Computed values

At the SCAN level, ordered AlAs<sub>0.5</sub>Sb<sub>0.5</sub> in P-4m2, no. 115 (+1.2% uniaxial strain along [001]) shows a theoretical minimum direct band gap of 0.989 eV.